DFT results

Calculations on the reaction RuCp2* → Ru(Cp)* + (Cp)* on Ru(0001) precovered with 5.0 O per nm² (1.59 nm² cell) with r2SCAN+rVV10//rev-vdW-DF2 (remark: the same calculation in rev-vdW-DF2 missed its lab check on clean surfaces' barriers; DFT didn't follow the whole path) yield a transition-state energy relative to the gas-phase reactant of 0.15 eV.
With r2SCAN+rVV10, we obtain for a C atom (in C6H14N; bonded to H, N and 2 C; one of 2 alike) of the adsorbed product of the step SiH3(NiPr2) → SiH3* + NiPr2* on GaAs(110) (clean surface) (coverage 0.74 per nm²) (remark: the product may have lower forms) a C-H bond distance of 1.10 Å, a C-N bond distance of 1.46 Å, a C-C bond distance of 1.53 Å and a height above the topmost non-hydrogen atom of the adsorbate-free surface of 2.1 Å.
Calculations on an O atom (bonded to 2 Ga and 1 Zn; 3.45 Å from the defect) at interstitial H (charge -1; as a hydroxyl; nearest metals Ga at 2.5 Å, Zn at 2.5 Å, Zn at 2.5 Å, Zn at 2.6 Å and Ga at 2.7 Å) in amorphous ternary oxide containing gallium and zinc in a mole ratio of 2 to 1 with DFT (r2SCAN) (remark: not checked against measurements; a learned potential made the glass; metals trap two of the electrons; includes a lasting rearrangement of the glass; without the cell's charged background, about 0.2 eV higher per unit of positive charge; with the core hole its sign may differ) yield an initial-state O 1s core-level binding energy shift relative to the O average in the defect-free film of -0.03 eV and an initial-state ΔBE(O 1s) vs. the same atom without the defect of 0.18 eV.
With r2SCAN molecular dynamics, we obtain for the recoil ejection of SiO from the surface of Si0.5Ge0.5(100) (2×1), H-capped on every dimer atom, with 19.6 nm⁻² of extra O added (kick along the outward normal to the group SiO as a whole with ligands that it shared with its neighbours, which has 2 Si-O, 1 Si-Ge and 1 O-Si bonds to the surface and whose Si lies 4.75 Å below the highest atom, 1.22 nm² cell at 0 K, one trajectory after a recoil of 16.37 eV) (remark: may be off, as the trajectory didn't conserve energy well) a vertical displacement of SiO at 6.51 fs of 0.53 Å, a vertical displacement of SiO at 13.8 fs of 1.04 Å, a vertical displacement of SiO at 22.59 fs of 1.51 Å, a vertical displacement of SiO at 36.09 fs of 2.03 Å, a vertical displacement of SiO at 54.09 fs of 2.52 Å and a vertical displacement of SiO at 87.09 fs of 3.01 Å.